First-principles data

[PBEsol] La2Co4ZnGe3 (P-4m2, #115): energy of formation = -0.49 eV per atom
[PBEsol] Mg2SnSe4 (I-42m, #121): elastic constant C13 = 23.75 GPa, elastic constant C33 = 34.71 GPa, elastic constant C44 = 19.51 GPa, Poisson's ratio (Hill average) = 0.307, longitudinal speed of sound in a polycrystal = 3.088 km/s, transverse speed of sound in a polycrystal = 1.628 km/s
[PET-OMat-S (machine-learned potential)] MnAgZnIn (P4mm, #99), uniaxially strained by -2.25% along [110] (remark: doubtful: it relaxed to a cell whose proportions differ from the given one's by over 8%; without LO-TO splitting): top optical phonon = 204 cm⁻¹
[rMGGAC] NbMoSeTe3 (P3m1, #156), biaxial ε∥ = -3%, (0001) plane: density of states within about 0.2 eV of the Fermi level = 0.313 states/eV per atom, spin polarisation near the Fermi level = -10.97 %, largest spin moment on one atom = 0.508 μB
[PBEsol+D3(BJ)] HgZnSeTe (R3m, #160): volume = 28.4 Å³ per atom
[r2SCAN] Y2CuAl (P4/mmm): density = 5.015 g/cm³, mean distance to the nearest neighbour = 3.039 Å, lattice constant a = 3.472 Å, lattice constant c = 7.371 Å, mean distance from the Cu site to its 8 nearest neighbours = 3.008 Å
[HSEsol] K2AuBr4 (P4/mmm, #123): volume = 33.3 Å³ per atom
[rVV10] Hf2SnSe6 (R-3, #148): energy of formation = -0.90 eV per atom